Simulation summary

Formula  System  Theory  Remark  Result
an adlayer of NH2 on Ir(100)  1.19 nm² cell  r2SCAN+rVV10//rev-vdW-DF2  -  mean energy of formation per adsorbate from NH$_{3}$(g) and H$_{2}$(g) at 0.8 per nm² -1.22 eV; mean energy of formation per adsorbate from NH$_{3}$(g) and H$_{2}$(g) at 3.4 per nm² -1.19 eV; mean energy of formation per adsorbate from NH$_{3}$(g) and H$_{2}$(g) at 5.0 per nm² -1.10 eV; mean energy of formation per adsorbate from NH$_{3}$(g) and H$_{2}$(g) at 6.7 per nm² -1.03 eV; mean energy of formation per adsorbate from NH$_{3}$(g) and H$_{2}$(g) at 7.6 per nm² -0.89 eV; mean energy of formation per adsorbate from NH$_{3}$(g) and H$_{2}$(g) at 8.4 per nm² -0.76 eV
an adlayer of iPr-amd on Al/Cu-terminated η2-CuAl(001) (axes b < c < a)  1.48 nm² cell, iPr-amd: N,N'-diisopropylacetamidinate  RPBE//rev-vdW-DF2  not checked against measurements; at best metastable in rev-vdW-DF2; may be far too high, as forms that rebuild the surface were set aside  average formation energy ΔE$_{form}$ per adsorbed species at 2.7 adsorbates/nm², with gaseous CH$_{4}$, NH$_{3}$ and H$_{2}$ as references 10.59 eV
Rh/Rh(100)  periodic surface cell of 1.16 square nanometres  RPBE//rev-vdW-DF2  not checked against measurements; at best metastable in rev-vdW-DF2; lies above a mixture of thinner and denser layers in rev-vdW-DF2  average formation energy per adsorbate with respect to solid Rh, 15.5 adsorbates/nm² 0.15 eV